{"compound": "LaY3Sc4O12", "space_group": "Pm, #6", "method": "SevenNet-0 (machine-learned potential)", "formation energy referenced to the Pnma phases of LaScO3 and YScO3 [meV per atom]": 5.831}